Simulation summary

Compound; Space group; Method; Eg (300 K, r2SCAN phonons) [eV]
Mg2SeS; P-4m2; HSE06's gap, shifted by Allen-Heine-Cardona theory (r2SCAN) and a learned potential's expansion (of a structure that only it relaxed); 3.41